Q: What does rev-vdW-DF2 give for the elementary step SiHCl3* → SiCl3* + H* on the Si-terminated (10-12) surface of TaSi2 at a preadsorbed Si coverage of 7.9 nm⁻² (1.53 nm² of surface per periodic cell)?
A: The TS Si···H distance (bond cleavage) is 1.58 angstrom, the imaginary frequency of the transition state (magnitude, rigid slab) is 117 cm⁻¹, the Bader charge on the adsorbate in the transition state (net) is -0.21 e and the zero-point energy contribution to the forward activation barrier is -0.05 eV.

Q: What does HSE06 hybrid DFT give for Ge on Si's site next to a vacancy of Si in 4H-SiC [P63mc] (on the hexagonal site of Si and the hexagonal site of Si, net spin 2 μB at charge 0 and 3 μB at charge -1, in a metastable form at charge 0) (remark: the same atoms are lower as another defect; may be a broken-symmetry spin state; the pair isn't bound at some charges; such barriers missed their lab check, and real ones can be far lower)?
A: The classical barrier for hole capture at charge state -1 (configuration-coordinate diagram) is 1.17 eV and the hole capture barrier from Marcus theory (initial charge state -1) is 1.11 eV.

Task: estimate the HSE06 on r2SCAN geometries result for an O atom (bonded to 2 Ga and 1 Zn; 3.15 Å from the defect) at interstitial H (charge -1; as H on metal; nearest metals Zn at 1.7 Å, Zn at 1.8 Å, Ga at 3.0 Å, Ga at 3.1 Å and Ga at 3.1 Å) in amorphous Ga-Zn oxide (Ga:Zn = 1:1) (remark: such values missed their lab check; a learned potential made the glass; usually not the lowest form at this charge).
Answer: C_Q(¹⁷O) 5.01 MHz

Task: estimate the HSE06 hybrid DFT result for a complex of a Mg substitutional on Zr and a Cl substitutional on O in monoclinic ZrO2 (charge 0, spin 1/2, on the O site with 3 Zr at a mean 2.09 Å, about C1 symmetry, nucleus: Zr with 7 O at 2.09 to 2.21 Å and 1 Cl at 3.26 Å, 2.14 Å from the atom with the most spin) (remark: this charge is never the stable one).
Answer: C_Q(⁹¹Zr) -35.5 MHz, EFG asymmetry parameter η 0.02, integrated spin magnetization in the atom's Voronoi volume -0.013 electrons, spin-up minus spin-down s occupation in the atom's PAW sphere -0.002 electrons, p-projected spin magnetization within the atom's PAW sphere -0.001 electrons and N_d↑ − N_d↓ in the atom's PAW sphere -0.010 electrons

Task: estimate the RPBE//rev-vdW-DF2 result for H2 on Al-terminated Al3Ti(110) with 6.4 I atoms per nm² preadsorbed (1.4 nm² of surface per periodic cell) (remark: the same calculation in rev-vdW-DF2 missed its lab check on clean surfaces; the layer has a lower arrangement that the search missed).
Answer: adsorption energy ΔE_ads (exothermic negative) 0.01 eV and ΔΔE_ads vs. clean surface (positive = weaker binding) 0.00 eV

Q: What does r2SCAN+rVV10 give for a shorted capacitor of tetragonal (P42/nmc) Hf0.5Zr0.5O2 (100) between RuAl(110) electrodes (8 cation planes thick, ordered alloy, clamped to the polar phase's lattice, pseudocubic indices, fourfold axis in the plane along the polar phase's long axis, CsCl-type RuAl strained to fit the film, abrupt single-domain model, at the narrower of its two interfaces) (remark: not checked against measurements)?
A: The distance between the film's outermost cation plane and the first electrode plane is 2.54 angstrom, the buckling Δz of the first electrode plane is 0.59 angstrom, the electrode Bader charge (half nearest the interface) is 2.75 e/nm², the average atoms-in-molecules (AIM) charge q(O) of the film's outermost oxygen is -1.42 e and the greatest out-of-plane protrusion of the film's O atoms past its interfacial cation layer is 1.25 angstrom.

Task: estimate the r2SCAN meta-GGA result for a Be substitutional on Zr in HfZrO4 [Cmmm, no. 65].
Answer: unpaired electron number in the q = +3 state 1, unpaired electron number in the q = +2 state 0.0, unpaired electron number in the q = -1 state 1, unpaired electron number in the q = -2 state 0.0 and Be local moment for q = +3 (PAW sphere) 0.00 Bohr magnetons

Q: What does GGA-PBEsol give for the band of the Si-O stretch of O bonded to Ga and Si (one mode per cell) at the reacting site before the step O-SiH2(NEt2)* + H2O → O-SiH2(OH)* + HNEt2 (earlier: SiH2(NEt2)2 binds at O-H and loses NEt2 as HNEt2) on amorphous InGaZnO4 surface model (OH coverage = 6.9 nm⁻²) (cell covering 1.2 square nanometres) (remark: one small patch, and a learned potential made the glass)?
A: The average interatomic distance in the bonds that stretch is 1.633 angstrom.

Task: estimate the r2SCAN with a full core hole result for an O atom (neighbours In at 2.04 Å (which has 5 O), In at 2.12 Å (6 O), In at 2.30 Å (6 O), In at 2.42 Å (6 O)) in amorphous ternary oxide containing indium and zinc in a mole ratio of 2 to 1 (melt-quench model no. 2, without defects, 1 eV smearing, energy calibration from the experimental ZnO peak position) (remark: such values missed their lab check; a learned potential made the glass).
Answer: rising-edge energy at 0.25 Mb in the O K-edge absorption spectrum 531.45 eV, intensity-weighted mean energy of the O K-edge absorption (528–548 eV) 538.29 eV, oxygen K-edge absorption peak energy (1st of 3 peaks) 533.1 eV, E_peak (O K-edge XAS, 2nd of 3 peaks) 536.8 eV and O K-edge absorption peak energy (3rd of 3 peaks) 539.0 eV

Q: What does PBE0-D3(BJ)/SMD//B3LYP-D4 give for the aqueous cleavage of the Si-C bond of Si(OSiH3)(OH)2-CH3 (a cluster model of a low-k organosilicate) by F⁻ with NH4⁺ (3 further explicit waters, etchant at 1 mol/L, its parts already together, associative path) (remark: this method missed its lab check)?
A: The Gibbs free energy barrier at 25 °C (largest rise from the reactants or any preceding minimum) is 163.8 kJ/mol and the lg(k/s⁻¹) per bond from Eyring theory at 25 °C and c(preassociated etchant) = 1 mol/L is -15.9.

Task: estimate the rev-vdW-DF2 result for the dissociation of adsorbed CHNC(CH3)NCH into adsorbed CHNC(CH3)NC and H on the Al/Ru-terminated RuAl(110) surface.
Answer: TS C···H distance (bond cleavage) 1.32 angstrom, imaginary frequency of the transition state (magnitude, rigid slab) 124 cm⁻¹, Bader charge on the adsorbate in the transition state (net) -1.33 e and zero-point energy contribution to the forward activation barrier -0.11 eV

Q: What does r2SCAN meta-GGA give for a N substitutional on O in bixbyite In2O3 [Ia-3, no. 206] (charge +3, C1 symmetry, atom: the defect's N, with 1 O and 1 In as neighbours)?
A: The angle at the nitrogen atom between its bonds to O and In is 76 degrees.

Task: estimate the harmonic transition-state theory on RPBE//rev-vdW-DF2 result for the reaction CH3OH* → CH3* + OH* on Ir(111) precovered with 1.9 (MeCp) per nm² (1.61 nm² of surface per periodic cell).
Answer: log10(k_f/s⁻¹) at 200 °C -11.8, log10(k_f/s⁻¹) at 300 °C -7.7, log10(k_f/s⁻¹) at 400 °C -4.8, log10 of the reverse rate coefficient in s⁻¹ per surface site at 300 °C, for unit coverages of the reacting species -6.3 and log10(reaction probability per collision from the gas) at 300 °C, site blocking by the layer ignored -22.9

Q: What does r2SCAN ΔSCF on r2SCAN+rVV10 geometries give for an O atom (bonded to O, and to As of the surface) of intact adsorbed O2 on bare, unpassivated (110) GaAs (coverage = 0.74/nm2) (remark: its lab check passed, but had no case like this; a bond of the surface opens; less sure, as electrons probably drifted into a level that the hole pulls down)?
A: The binding energy E_b of the oxygen 1s level with respect to the vacuum level of the surface without adsorbates (calibrated to one measured line) is 536.68 eV.

Q: What does LAK ΔSCF on r2SCAN geometries give for a random atom in amorphous mixed oxide of indium, gallium and zinc in the atomic proportions 2:1:2 (pristine structure) (remark: not checked against measurements; a learned potential made the glass)?
A: The mean core-level binding-energy shift ΔE_B of O 1s (3 sites bonded to 2 In and 2 Ga, zero at the O average of the defect-free film) is 0.26 eV, the average O 1s binding energy shift of the 5 O atoms coordinated by 2 In, 1 Ga and 1 Zn, with respect to the O average in the defect-free film is 0.10 eV, the mean core-level binding-energy shift ΔE_B of O 1s (8 sites bonded to 2 In and 2 Zn, zero at the O average of the defect-free film) is -0.10 eV, the mean core-level binding-energy shift ΔE_B of O 1s (7 sites bonded to 3 In and 1 Zn, zero at the O average of the defect-free film) is -0.06 eV, the average O 1s binding energy shift of the 6 O atoms coordinated by 1 In, 1 Ga and 1 Zn, with respect to the O average in the defect-free film is -0.14 eV and the average O 1s binding energy shift of the 3 O atoms coordinated by 1 In, 1 Ga and 2 Zn, with respect to the O average in the defect-free film is 0.13 eV.

Q: What does rev-vdW-DF2//r2SCAN+rVV10 give for the etch step SF6(g) → 2 F (each on 1 In) + SF4 (near the surface, with no covalent bond to it) (SF6 breaking its S-F bond) on unpassivated InP(110) surface (simulation cell with a 1.47 nm² cross-section parallel to the surface) (remark: not checked against measurements; its electronic state is in doubt)?
A: The ΔE_rxn (separated reactants → product) is -1.08 eV.